DFT results

* InGaZnO₄ quenched into the amorphous state at 270 K ps⁻¹, O atom (bonded to 3 In and 1 Zn; 2.63 Å from the defect) at an O vacancy holding one H (charge -1; as H on metal; the missing O was bonded to 1 In, 1 Ga and 1 Zn; nearest metals Zn at 1.6 Å, In at 2.0 Å, Ga at 2.5 Å, Zn at 3.1 Å and Zn at 3.5 Å): DFT-r2SCAN (remark: such values missed their lab check; a learned potential made the glass; it may ionize in a larger cell; metals trap two of the electrons, and in HSE06 such forms are almost never as stable as charge +1; includes a lasting rearrangement of the glass) oxygen-17 quadrupolar coupling C_Q 2.32 MHz, ηQ 0.73
* SiMe3(OMe) adsorbed on dried amorphous SiO2, with strained, exposed Si and 1.4 free OH per nm², coverage 0.69 per nm², intact: r2SCAN+rVV10 (remark: one small patch, and a learned potential made the glass; the surface is metastable, as it has a lower form) closest bonding distance of adsorbate O to surface Si 1.81 Å, largest Si-O bond length change, adsorbed minus free molecule 0.098 Å, largest C-O bond length change, adsorbed minus free molecule 0.055 Å, largest Si-C bond length change, adsorbed minus free molecule -0.019 Å